Calculated properties

- In3Ni2 [P-3m1, #164]: r2SCAN meta-GGA density of states within about 0.2 eV of the Fermi level 0.309 states/eV per atom
- indium(I) chloride [Cmcm, #63]: HSE06 hybrid DFT calculated band gap 1.24 eV
- ReK2F4Cl2 [P4/mmm, #123]: r2SCAN meta-GGA spin polarisation near the Fermi level -2.44 %, largest spin moment on one atom 3.186 μB
- Mo2W [Fmmm, #69], +2% uniaxial strain along [010]: EAM (force field) volume 15.9 Å³/atom
- half-Heusler FeTaSb [F-43m, #216]: DFT-LDA volume 16.7 Å³/atom
- Ge3SO6 [P21/m]: mBJ calculated smallest direct gap 4.207 eV
- MoTi [Cmmm, #65], +3% uniaxial strain along [001]: DFT (PBE) density of states within about 0.2 eV of the Fermi level 1.387 states/eV per atom, mean Fermi velocity 3.999 10⁵ m/s, uniaxial stress, positive in tension 3.557 GPa
- caesium hexafluorosilicate [Fm-3m, #225]: MS2 mean electron effective mass 0.52 m_e
- YIn2GaO6 [R3]: HSE06 hybrid DFT calculated band gap 3.50 eV
- C14 Laves phase Fe2Ti, -1.5% biaxial strain in the (0001) plane: AM05 net magnetic moment 0.33 μB/atom
- MoSnS2Se2 [R3m, #160]: PBE+D3(BJ) density 5.802 g/cm³, mean distance to the nearest neighbour 2.552 Å, lattice constant a 3.432 Å, lattice constant c 36.76 Å, mean distance from the Sn site to its 6 nearest neighbours 2.629 Å
- TiSiN2O [Cc, #9], +1.2% biaxial strain in the (010) plane: DFT (PBEsol) calculated smallest direct gap 2.450 eV
- hexagonal-diamond germanium, +1.2% biaxial strain in the (10-10) plane: Tersoff (force field) lowest optical phonon at the zone centre (negative if imaginary) 110.9 cm⁻¹
- Pd3TaTi2Ge3 [Amm2, #38]: r2SCAN meta-GGA lattice constant a 3.764 Å, lattice constant b 11.34 Å, lattice constant c 6.591 Å, density 9.606 g/cm³, mean distance to the nearest neighbour 2.552 Å, shortest distance from Pd to its first shell of neighbours 2.449 Å
- GaZn2Zr [P4/mmm, #123]: DFT (PBEsol) lowest optical phonon at the zone centre (negative if imaginary) 122.1 cm⁻¹
- Ni8PtCoFe2 [Amm2, #38]: DFT (PBEsol) density of states within about 0.4 eV of the Fermi level 1.071 states/eV per atom, spin polarisation near the Fermi level -51.07 %, largest spin moment on one atom 2.779 μB